Calculated properties

Calculations on cubic antiperovskite Mg3SbN with HSE06 yield an average volume per atom of 16.4 A^3/atom.